First-principles data

[DFT-HSE06] Cs3AgH4 (Imm2): calculated band gap = 3.14 eV
[WC] NaF5 (I41/amd), at 5 GPa: calculated band gap = 1.06 eV
[TM] Pd₂Si (No. 189), ε_biax = -3% in the (112̄0) plane, all other strains zero: calculated band gap = 0.00 eV; vs measured: unstrained Pd2Si (P-62m): band gap = 0 eV (a metal, no gap)
[CAM-B3LYP] Ga₄AlAs₂Sb₃ (No. 44): calculated band gap = 3.46 eV
[DFT-r2SCAN] Ni3Sn-type Ti₃In, -0.5% axial strain in the [11̄00] direction: calculated band gap = 0.00 eV
[TASK] ScAlBr₆ (No. 225), constrained to the ScGaBr₆ lattice: calculated band gap = 2.47 eV
[DFT-HSE06] Sc₂Se₂S (No. 160): calculated band gap = 2.25 eV
[DFT-r2SCAN] Ti₄CrPt₃ (No. 123): calculated band gap = 0.00 eV
[r2SCANh] MgCdHg₂Se₄ (No. 156), biaxial ε∥ = -1%, (0001) plane: calculated band gap = 0.59 eV
[mBJ] SnGe₂SeTe₂ (No. 8), -1.5% axial strain in the [010] direction: calculated band gap = 0.51 eV
[DFT-PBEsol] NaMnO₂ (No. 13), -0.75% axial strain in the [001] direction: calculated band gap = 1.22 eV
[DFT-HSE06] Mg5PdIn2 (I4/mmm), +0.5% biaxial strain in the (001) plane: calculated band gap = 0.00 eV